First-principles data

| crystal | space group | method | remark | result |
|---|---|---|---|---|
| MnCuAsO6 | P-31c, No. 163 | r2SCAN+U | - | log moment slope with log volume 0.37; hydrostatic bulk modulus 172 GPa |
| PtYCa | Pnma, No. 62 | r2SCAN meta-GGA | - | elastic constant (C44) 20.3 GPa; elastic constant (C55) 17.1 GPa; elastic constant (C66) 16.2 GPa |
| InZn4Pd3La2 | P-4m2, No. 115 | r2SCAN meta-GGA | metallic, and in good metals electrons carry most of the heat | bulk over shear modulus 5.14; longitudinal sound speed 3.76 km/s; transverse sound speed 1.48 km/s; mean sound speed 1.68 km/s; Debye temperature 184 K; minimum lattice thermal conductivity 0.51 W/(m K) |
| BiLa6As3Te2 | C2/m, No. 12 | r2SCAN+rVV10 | - | plasma frequency 3.23 eV; rms Fermi velocity 5.84 ×10⁵ m/s; resistivity times mean free path 28.2 ×10⁻¹⁶ Ω m²; lowest plasma frequency 3.01 eV; highest plasma frequency 3.37 eV; resistivity times mean free path along best axis 26.1 ×10⁻¹⁶ Ω m² |
| NpCeS4 | P4/mmm, No. 123 | r2SCAN shifted to the HSE06 gap | - | refractive index at 589 nm (across c) 4.34; refractive index at 589 nm (along c) 4.58 |
| CuSr2O2Cl2 | I4/mmm, No. 139 | r2SCAN+U | - | quadrupole coupling size (Cu) 52.6 MHz; highest NQR line (Cu) 26.3 MHz; field gradient Vzz (O) 10.4 ×10²¹ V/m²; field gradient's asymmetry (O) 0.31; quadrupole coupling size (O) 6.45 MHz; highest NQR line (O) 1.90 MHz |
| LaMnO4 | P21/c | r2SCAN+U | - | quadrupole coupling size (Mn) 31.4 MHz; highest NQR line (Mn) 8.90 MHz |
| Tl3Sc3HfS8 | R-3m | r2SCAN+SOC | - | valence spin splitting 0.00 meV; valence spin splitting coefficient α 0.00 eV Å; conduction spin splitting 0.00 meV; conduction spin splitting coefficient α 0.00 eV Å |